Calculated properties

Calculations on Y5N4 [P-3m1] with DFT (r2SCAN) yield a net magnetization of 0.02 Bohr magnetons per atom.
Calculations on AgHgBr3 [Pmn21] with r2SCAN+rVV10 yield a net magnetization of 0.00 Bohr magnetons per atom.